| crystal | case | theory | remark | result |
|---|---|---|---|---|
| MoF6* + H* → MoF5* + HF* over Mo(110) at an H precoverage of 5.3 per nm² | surface cell area 1.12 nm² | harmonic transition-state theory on r2SCAN+rVV10//rev-vdW-DF2 | the same calculation in rev-vdW-DF2 missed its lab check on clean surfaces' barriers; only an estimate, as no saddle converged; may be too fast, as any rise to the separated fragments isn't counted; further bonds break past the saddle | log10 of the forward rate constant in s⁻¹ (200 °C, per site at unit coverages) 3.7; log10 of the forward rate constant in s⁻¹ (300 °C, per site at unit coverages) 5.4; log10 of the forward rate constant in s⁻¹ (400 °C, per site at unit coverages) 6.6 |
| reaction Cu(acac)* → Cu(CH3C(O)CHC(CH2)O)* + H* on Al-terminated θ-CuAl2(001) | acac: acetylacetonate | harmonic transition-state theory on RPBE//rev-vdW-DF2 | the surface itself rearranges | log10 of the forward rate constant in s⁻¹ (200 °C) 1.4; log10 of the forward rate constant in s⁻¹ (300 °C) 3.6; log10 of the forward rate constant in s⁻¹ (400 °C) 5.1; log10 of the backward rate constant in s⁻¹ (300 °C, per site at unit coverages) 4.7 |
| reaction WH2Cp2* + H* → WH2(Cp)* + CpH* on W(110) | - | harmonic transition-state theory on optB88-vdW//rev-vdW-DF2 | the same calculation in rev-vdW-DF2 missed its lab check on barriers; the barrier may be far too high, as the path may not begin at the reactant's lowest pose; only an estimate, as no saddle converged | log10 of the forward rate constant in s⁻¹ (200 °C, per site at unit coverages) -4.5; log10 of the forward rate constant in s⁻¹ (300 °C, per site at unit coverages) -1.5; log10 of the forward rate constant in s⁻¹ (400 °C, per site at unit coverages) 0.7; log10 of the backward rate constant in s⁻¹ (300 °C, per site at unit coverages) 1.2 |
| the reaction Rh(cyclo[CH2CH2CHCHCH2CHCHCH])(EtCp)* → Rh(EtCp)* + cyclo[CH2CH2CHCHCH2CHCHCH]* on Rh(111) | - | harmonic transition-state theory on rev-vdW-DF2 | this method missed its lab check on barriers; DFT didn't follow the whole path | log10 of the forward rate constant in s⁻¹ (200 °C) 2.0; log10 of the forward rate constant in s⁻¹ (300 °C) 3.9; log10 of the forward rate constant in s⁻¹ (400 °C) 5.2; log10 of the backward rate constant in s⁻¹ (300 °C, per site at unit coverages) 1.3 |
| SiH* → H* + Si* on the Si-terminated C54-TiSi2(111) surface | - | harmonic transition-state theory on RPBE//rev-vdW-DF2 | - | log10 of the forward rate constant in s⁻¹ (200 °C) 9.9; log10 of the forward rate constant in s⁻¹ (300 °C) 10.5; log10 of the forward rate constant in s⁻¹ (400 °C) 10.9 |
| Langmuir–Hinshelwood step cyclo[C(CH)CHCHCHCH](a) + O(a) → cyclo[C(C)CHCHCHCH](a) + OH(a) over Ir(111) | - | harmonic transition-state theory on r2SCAN+rVV10//rev-vdW-DF2 | the same calculation in rev-vdW-DF2 missed its lab check on barriers | log10 of the forward rate constant in s⁻¹ (200 °C, per site at unit coverages) -0.7; log10 of the forward rate constant in s⁻¹ (300 °C, per site at unit coverages) 1.8; log10 of the forward rate constant in s⁻¹ (400 °C, per site at unit coverages) 3.5; log10 of the backward rate constant in s⁻¹ (300 °C, per site at unit coverages) 3.7 |
| reaction Hf(N(CH3)2)3N* → Hf(N(CH3)2)3* + N* on Hf/N-terminated HfN(100) | - | harmonic transition-state theory on rev-vdW-DF2 | this method missed its lab check on barriers; the program warned about an electronic state | log10 of the forward rate constant in s⁻¹ (200 °C) -18.7; log10 of the forward rate constant in s⁻¹ (300 °C) -13.3; log10 of the forward rate constant in s⁻¹ (400 °C) -9.5; log10 of the backward rate constant in s⁻¹ (300 °C, per site at unit coverages) 9.8 |
| *SiHI → *SiH + *I on the Co/Si-terminated CoSi(100) facet | - | harmonic transition-state theory on RPBE//rev-vdW-DF2 | a bond is so stretched that an adsorbate may be little more than its pieces | log10 of the forward rate constant in s⁻¹ (200 °C) 9.4; log10 of the forward rate constant in s⁻¹ (300 °C) 9.8; log10 of the forward rate constant in s⁻¹ (400 °C) 10.1 |
| decomposition of CO* into C* and O* over Ru(0001) with a pre-existing adlayer of 9.8 CO/nm² | surface cell area 1.02 nm² | harmonic transition-state theory on rev-vdW-DF2 | this method missed its lab check on clean surfaces' barriers | log10 of the forward rate constant in s⁻¹ (200 °C) -13.3; log10 of the forward rate constant in s⁻¹ (300 °C) -8.8; log10 of the forward rate constant in s⁻¹ (400 °C) -5.6; log10 of the backward rate constant in s⁻¹ (300 °C, per site at unit coverages) -3.4; log10 of the reaction probability per collision from the gas (300 °C, if the layer doesn't block it) -10.1 |
| the reaction Ta(CH3)I4* → TaI4* + CH3* on Al-terminated Al3Ta(110) | - | harmonic transition-state theory on r2SCAN+rVV10//rev-vdW-DF2 | the same calculation in rev-vdW-DF2 missed its lab check on barriers | log10 of the forward rate constant in s⁻¹ (200 °C) 7.3; log10 of the forward rate constant in s⁻¹ (300 °C) 8.2; log10 of the forward rate constant in s⁻¹ (400 °C) 8.9; log10 of the backward rate constant in s⁻¹ (300 °C, per site at unit coverages) -0.2 |
| *CH2OH → *CHOH + *H on the Al/Ni-terminated NiAl(110) facet | - | harmonic transition-state theory on rev-vdW-DF2 | this method missed its lab check on barriers | log10 of the forward rate constant in s⁻¹ (200 °C) 5.7; log10 of the forward rate constant in s⁻¹ (300 °C) 7.0; log10 of the forward rate constant in s⁻¹ (400 °C) 7.8; log10 of the backward rate constant in s⁻¹ (300 °C, per site at unit coverages) 9.0 |
| the reaction SiHOH* → SiOH* + H* on Si-terminated tetragonal MoSi2(112) | - | harmonic transition-state theory on RPBE//rev-vdW-DF2 | - | log10 of the forward rate constant in s⁻¹ (200 °C) 5.2; log10 of the forward rate constant in s⁻¹ (300 °C) 6.5; log10 of the forward rate constant in s⁻¹ (400 °C) 7.4 |
| the reaction TaBr2* + H* → TaBr* + HBr* on Si-terminated TaSi2(10-12) | - | harmonic transition-state theory on optB88-vdW//rev-vdW-DF2 | the same calculation in rev-vdW-DF2 missed its lab check on barriers | log10 of the forward rate constant in s⁻¹ (200 °C, per site at unit coverages) -3.0; log10 of the forward rate constant in s⁻¹ (300 °C, per site at unit coverages) -0.2; log10 of the forward rate constant in s⁻¹ (400 °C, per site at unit coverages) 1.8; log10 of the backward rate constant in s⁻¹ (300 °C, per site at unit coverages) 11.2 |
| *CH2 → *CH + *H on the Ni/Si-terminated NiSi(111) facet | - | harmonic transition-state theory on optB88-vdW//rev-vdW-DF2 | the same calculation in rev-vdW-DF2 missed its lab check on barriers | log10 of the forward rate constant in s⁻¹ (200 °C) 1.0; log10 of the forward rate constant in s⁻¹ (300 °C) 3.1; log10 of the forward rate constant in s⁻¹ (400 °C) 4.7; log10 of the backward rate constant in s⁻¹ (300 °C, per site at unit coverages) 2.4 |
| SiHCl(ads) → SiH(ads) + Cl(ads) on Si-terminated CoSi2(111) | - | harmonic transition-state theory on r2SCAN+rVV10//rev-vdW-DF2 | the same calculation in rev-vdW-DF2 missed its lab check on barriers; the barrier may be too low, as DFT didn't follow the whole path | log10 of the forward rate constant in s⁻¹ (200 °C) 4.0; log10 of the forward rate constant in s⁻¹ (300 °C) 5.5; log10 of the forward rate constant in s⁻¹ (400 °C) 6.6; log10 of the backward rate constant in s⁻¹ (300 °C, per site at unit coverages) 4.4 |
| the reaction CH2C(CH2)NH2* → CH2C(CH2)NH* + H* on Cu(111) | - | harmonic transition-state theory on optB88-vdW//rev-vdW-DF2 | the same calculation in rev-vdW-DF2 missed its lab check on barriers | log10 of the forward rate constant in s⁻¹ (200 °C) -0.4; log10 of the forward rate constant in s⁻¹ (300 °C) 2.0; log10 of the forward rate constant in s⁻¹ (400 °C) 3.7; log10 of the backward rate constant in s⁻¹ (300 °C, per site at unit coverages) 6.7 |
| the reaction CH3CH(CH2)NCHCNC* → CH3C(CH2)NCHCNC* + H* on Ni-terminated δ-Ni2Si(100) (axes b < a < c) | - | harmonic transition-state theory on rev-vdW-DF2 | this method missed its lab check on barriers | log10 of the forward rate constant in s⁻¹ (200 °C) 6.6; log10 of the forward rate constant in s⁻¹ (300 °C) 7.7; log10 of the forward rate constant in s⁻¹ (400 °C) 8.5; log10 of the backward rate constant in s⁻¹ (300 °C, per site at unit coverages) 4.9 |
| the reaction Al(CH3CH(CH2)CH3)3Cl* + TiCl3* → Al(CH3CH(CH2)CH3)2Cl* + Ti(CH3CH(CH2)CH3)Cl3* on Al-terminated γ-TiAl(110) | - | harmonic transition-state theory on r2SCAN+rVV10//rev-vdW-DF2 | the same calculation in rev-vdW-DF2 missed its lab check on barriers; the energy of spin polarization is rev-vdW-DF2's; the slab's lower magnetic state isn't used | log10 of the forward rate constant in s⁻¹ (200 °C, per site at unit coverages) 5.6; log10 of the forward rate constant in s⁻¹ (300 °C, per site at unit coverages) 6.8; log10 of the forward rate constant in s⁻¹ (400 °C, per site at unit coverages) 7.6 |
| elementary step *Ti(CH3CH(CH3)O)4 → *Ti(CH3CH(CH3)O)3 + *CH3CH(CH3)O over the Al-terminated Al3Ti (110) facet | - | harmonic transition-state theory on RPBE//rev-vdW-DF2 | - | log10 of the forward rate constant in s⁻¹ (200 °C) 7.4; log10 of the forward rate constant in s⁻¹ (300 °C) 8.5; log10 of the forward rate constant in s⁻¹ (400 °C) 9.3; log10 of the backward rate constant in s⁻¹ (300 °C, per site at unit coverages) 1.0; log10 of the reaction probability per collision from the gas (300 °C) -12.6 |
| surface reaction Ta(NH2)I3(ads) → Ta(HI)(NH)I2(ads) on N-terminated ε-TaN(10-11) | - | harmonic transition-state theory on rev-vdW-DF2 | this method missed its lab check on barriers; the barrier may be far too high, as the path may not begin at the reactant's lowest pose; only an estimate, as no saddle converged | log10 of the forward rate constant in s⁻¹ (200 °C) -2.9; log10 of the forward rate constant in s⁻¹ (300 °C) 0.0; log10 of the forward rate constant in s⁻¹ (400 °C) 2.1; log10 of the backward rate constant in s⁻¹ (300 °C) 10.8 |
| surface reaction CH3N(a) → CH3(a) + N(a) on the Si termination of HfSi(210) (unit cell axes b < c < a) | - | harmonic transition-state theory on r2SCAN+rVV10//rev-vdW-DF2 | the same calculation in rev-vdW-DF2 missed its lab check on barriers | log10 of the forward rate constant in s⁻¹ (200 °C) -4.7; log10 of the forward rate constant in s⁻¹ (300 °C) -1.5; log10 of the forward rate constant in s⁻¹ (400 °C) 0.7; log10 of the backward rate constant in s⁻¹ (300 °C, per site at unit coverages) 0.0 |
| surface reaction BBB* → B2* + B* on the Si-terminated PtSi(011) surface (axes b < a < c) | - | harmonic transition-state theory on r2SCAN+rVV10//rev-vdW-DF2 | the same calculation in rev-vdW-DF2 missed its lab check on barriers; the surface itself rearranges | log10 of the forward rate constant in s⁻¹ (200 °C) 1.6; log10 of the forward rate constant in s⁻¹ (300 °C) 3.6; log10 of the forward rate constant in s⁻¹ (400 °C) 5.0 |
| I transfer to the surface, SiI2OC(CH3)(CHC(CH3)(O))* → SiIOC(CH3)(CHC(CH3)(O))* + I*, on Si-terminated NiSi2(111) | - | harmonic transition-state theory on optB88-vdW//rev-vdW-DF2 | the same calculation in rev-vdW-DF2 missed its lab check on barriers | log10 of the forward rate constant in s⁻¹ (200 °C) 7.0; log10 of the forward rate constant in s⁻¹ (300 °C) 8.0; log10 of the forward rate constant in s⁻¹ (400 °C) 8.7; log10 of the backward rate constant in s⁻¹ (300 °C, per site at unit coverages) 6.0 |
| elementary step SiHCH2CHCH2* → SiCH2CHCH2* + H* on the Si-terminated (011) surface of MnP-type RhSi (axes b < a < c) | - | harmonic transition-state theory on r2SCAN+rVV10//rev-vdW-DF2 | the same calculation in rev-vdW-DF2 missed its lab check on barriers; the saddle has no imaginary mode on a rigid slab | log10 of the forward rate constant in s⁻¹ (200 °C) 8.9; log10 of the forward rate constant in s⁻¹ (300 °C) 9.7; log10 of the forward rate constant in s⁻¹ (400 °C) 10.3; log10 of the backward rate constant in s⁻¹ (300 °C, per site at unit coverages) 9.4 |